DFT results

reaction Mo((CH3)3CN)2Cl2* → Mo((CH3)3CN)Cl2* + (CH3)3CN* on Mo(110) precovered with 11.4 O per nm², slab area 1.75 × 10⁻¹⁴ cm² per cell
functional: rev-vdW-DF2
remark: the layer has a lower arrangement that the search missed; the layer rearranges into a higher form than its reference, and a lower one may exist
transition-state Mo–N bond length for the bond being broken: 2.84 Å
TS imaginary mode frequency with a frozen slab (absolute value): 90 cm-1
Bader charge on the adsorbate in the transition state (net): -1.05 e
zero-point energy correction to the forward activation energy: -0.02 eV

AlIr (Pm-3m, no. 221), Br at a vacancy trap on the Al sublattice, Br with 8 Ir and 6 Al neighbors, including Al vacancy formation, chemical potentials from gaseous Br2 for Br and the pure element for Al
functional: r2SCAN meta-GGA
remark: not checked against measurements; the real crystal is probably full of vacancies, unlike this ideal one
dissolution energy neglecting zero-point vibrations: 7.13 eV
solution energy E_sol including zero-point energy: 7.15 eV